Na2LiAu2Sn2 (No. 115) / r²SCAN, from the optical spectrum / ωp,intra: 5.58 eV
MnHf4S8 (No. 216), wavelength: 555, thickness: 200 / r²SCAN+rVV10, from the optical spectrum / ωp,intra: 2.74 eV
Ca4Sn3S5 (No. 139) / r²SCAN+rVV10, from the optical spectrum / ωp,intra: 3.66 eV
La4Ir6O19 (No. 197), wavelength: 633, thickness: 10 / PBEsol, from the optical spectrum / ωp,intra: 1.55 eV
La2AlI3 (No. 187) / r²SCAN, from the optical spectrum / ωp,intra: 1.28 eV
Ba2WO4 (No. 139) / r²SCAN, from the optical spectrum / ωp,intra: 2.42 eV
ZnGa (I41md) / r²SCAN, from the optical spectrum / ωp,intra: 8.63 eV
distorted rutile MoO2 / r²SCAN, from the optical spectrum / ωp,intra: 2.44 eV